First-principles data

1. orthorhombic CdZn$_3$Se$_3$Te (Pmm2, #25): HSE longest distance from Cd to its first shell of neighbours 2.647 Å
2. BeCdSe2 (Cm), -0.75% biaxial strain in the (010) plane: r²SCAN longest distance from Cd to its first shell of neighbours 2.631 Å, strain normal to the (010) plane 0.599 %
3. Cd3S2Se (Immm): HSE longest distance from Cd to its first shell of neighbours 2.829 Å
4. monoclinic Sr$_4$ZnCdBi$_4$ (Cm, #8), +3.6% biaxial strain in the (001) plane: r²SCAN longest distance from Cd to its first shell of neighbours 3.164 Å, strain normal to the (001) plane -4.536 %
5. orthorhombic CdSn$_3$O$_4$ (Amm2, #38): r2SCAN+D3(BJ) longest distance from Cd to its first shell of neighbours 2.266 Å
6. monoclinic CuCd$_2$InSe$_4$ (Cm, #8), +2% biaxial strain in the (010) plane: r²SCAN longest distance from Cd to its first shell of neighbours 2.728 Å, strain normal to the (010) plane -1.851 %
7. orthorhombic CdZnSeTe (I2$_1$2$_1$2$_1$, #24), at 6 GPa: HSE longest distance from Cd to its first shell of neighbours 2.719 Å, change in volume -9.396 %
8. orthorhombic Cd$_2$Ag$_3$ (Immm, #71), -4.5% uniaxial strain along [001]: r²SCAN longest distance from Cd to its first shell of neighbours 2.995 Å, mean transverse strain 1.718 %